Simulation summary

r²SCAN run on Cr2S3 [R-3c] finished: mean atomic volume = 17 Å³ per atom
r2SCAN+rVV10 run on orthorhombic AsCuMn [Pnma, orthorhombic] finished: mean atomic volume = 15 Å³ per atom
PBE run on rhombohedral B2O2S [R3, rhombohedral] finished: mean atomic volume = 20 Å³ per atom
r2SCAN+U run on orthorhombic F6MnPd2 [Aea2, orthorhombic] finished: mean atomic volume = 12 Å³ per atom
r²SCAN run on La3TlGe [P63/mmc] finished: mean atomic volume = 31 Å³ per atom
HSEsol run on orthorhombic As2Cs2Pt [Cmcm, orthorhombic] finished: mean atomic volume = 33 Å³ per atom
HSE06 run on Al(CO3)(OH) [P21] finished: mean atomic volume = 11 Å³ per atom
r²SCAN run on tetragonal CoHf4P [P4/nbm, tetragonal] finished: mean atomic volume = 18 Å³ per atom